Calculated properties

gaseous MnCp(CO)(CNMe)⁻, doublet, anion of: carbonyl(cyclopentadienyl)(methyl isocyanide)manganese; ωB97X-D3(BJ); Hirshfeld charge on Mn: -0.01 e; total Hirshfeld charge of the cyclopentadienyl group: -0.31 e; Hirshfeld fragment charge of CO: -0.31 e; q_Hirshfeld(MeNC): -0.38 e; Hirshfeld spin population ρ_spin(Mn): 1.48; Cp spin population (Hirshfeld): 0.05